[r2SCAN+SOC] In₇Au₄Sb (space group P-43m, No. 215): calculated band gap = 0.00 eV
[optB88-vdW] Mg₃BN₃ (space group P4/mmm, No. 123), -1.6% (001) biaxial strain: energy relative to the unstrained cell = 5.184 meV/atom, mean in-plane stress, positive in tension = -4.832 GPa
[LAK] Zn₃PbSe₂Te₂ (space group Amm2, No. 38): volume = 30.0 Å³ per atom
[LDA (VWN)] AgNi₃N (space group Pm-3m, No. 221), +3% (001) biaxial strain: density of states within about 0.2 eV of the Fermi level = 1.084 states/eV per atom, largest spin moment on one atom = 0.000 μB